Calculations on Sn2Ge3SiN8 [R3m] (+1.5% uniaxial strain along [0001]) with r²SCANh yield a calculated energy gap of 2.53 eV.
With DFT (LDA), we obtain for Cu2CaGeTe4 [I-42m] (-1.6% biaxial strain in the (100) plane) a calculated energy gap of 0.49 eV.
Calculations on orthorhombic ZnPdHf4 [Cmmm] with HISS yield a calculated energy gap of 0.00 eV.
With DFT-PBEsol, we obtain for hexagonal NaCsSe [P-6m2] a calculated energy gap of 1.65 eV.
Calculations on rhombohedral GaHf2C [R-3m] (+1.5% [11-20] uniaxial strain, lateral dimensions fixed) with DFT-PBEsol yield a calculated energy gap of 0.00 eV.
With r²SCAN+SOC, we obtain for rhombohedral Al2SrP2 [R-3m] (constrained to the SrIn2P2 lattice) a calculated energy gap of 0.64 eV.
In the lab, unstrained CuSbS2 (Pnma) shows a band gap of 1.5 eV. With DFT-PBEsol, we obtain for chalcostibite CuSbS2 [Pnma] (-2.4% [010] uniaxial strain) a calculated energy gap of 0.59 eV.
With DFT-HSE06, we obtain for trigonal TaWTiC3 [P3m1] a calculated energy gap of 0.00 eV.
With DFT-HSE06, we obtain for tetragonal GaAgSi5 [P4/mmm] a calculated energy gap of 0.00 eV.
Calculations on orthorhombic SnCu2Te3 [Imm2] (biaxially strained by +1% in the (010) plane) with DFT-HSE06 (remark: doubtful) yield a calculated energy gap of 0.26 eV.
With DFT (LDA), we obtain for tetragonal Pb2CdMgAs4 [I-4] (constrained to the MgCdPb2P4 lattice) a calculated energy gap of 0.00 eV.
Experiment gives ZnTe (F-43m) a band gap of 2.26 eV (bulk). With DFT-HSE06, we obtain for ZnTe a calculated energy gap of 2.23 eV.
Calculations on monoclinic PbTl2HgCl4 [C2/m] (biaxially strained by -3% in the (100) plane) with r²SCAN0 yield a calculated energy gap of 3.22 eV.
With evGW0@r²SCAN, we obtain for trigonal Be2LiNaSb2 [P-3m1] (+3.6% [11-20] uniaxial strain, lateral dimensions fixed) a calculated energy gap of 1.38 eV.
With RS-DDH, we obtain for rhombohedral Cu2TeI6 [R-3] a calculated energy gap of 2.10 eV.
With ωB97X, we obtain for monoclinic Ga2HgS2Se2 [C2] a calculated energy gap of 6.41 eV.
In experiments on YN (Fm-3m), the band gap is 1.5 eV. Calculations on hexagonal YN [P6_3/mmc] with M06-2X yield a calculated energy gap of 4.35 eV.
Calculations on rhombohedral RhGaF6 [R-3] with WC yield a calculated energy gap of 1.50 eV.
With v2-sregTM, we obtain for rhombohedral In3ScCd2O8 [R-3m] a calculated energy gap of 1.63 eV.
With vdW-DF3-opt2, we obtain for monoclinic NbOI3 [C2/m] a calculated energy gap of 0.64 eV.
Calculations on orthorhombic AgYTe2 [Pmm2] with PBE0 yield a calculated energy gap of 1.20 eV.
Calculations on rhombohedral Cd3MgSSe3 [R3m] (biaxially strained by -1% in the (0001) plane) with DFT-r2SCAN yield a calculated energy gap of 1.38 eV.
Calculations on Li7TaO6 [R3] (-1.2% uniaxial strain along [0001]) with GW (G₀W₀@PBE) yield a calculated energy gap of 6.65 eV.
With DFT (LDA), we obtain for Cu2InAlO4 [C2/m] a calculated energy gap of 0.89 eV.
With DFT-HSE06, we obtain for 4H-Ge a calculated energy gap of 0.53 eV.
With RS-DDH, we obtain for orthorhombic MgK2BrClI2 [Immm] a calculated energy gap of 5.75 eV.
Calculations on triclinic NSe2O [P-1] (at 2 gigapascals) with SCAN+rVV10 yield a calculated energy gap of 0.76 eV.
With r²SCAN+rVV10, we obtain for monoclinic CdAg2SiSSe3 [Cm] (biaxially strained by +2% in the (001) plane) a calculated energy gap of 0.74 eV.
Calculations on rhombohedral InHgPTe [R3m] (constrained to the HgInPSe lattice) with QSGW yield a calculated energy gap of 0.81 eV.
With DFT-HSE06, we obtain for tetragonal Fe2PbS4 [I4/m] a calculated energy gap of 1.72 eV.
Calculations on monoclinic BiScSb2Se2Te4 [Pm] (biaxially strained by +1.5% in the (010) plane) with GLLB-SC yield a calculated energy gap of 1.11 eV.
Calculations on trigonal Be2Pb2SSe3 [P3m1] with evGW@r²SCAN yield a calculated energy gap of 0.67 eV.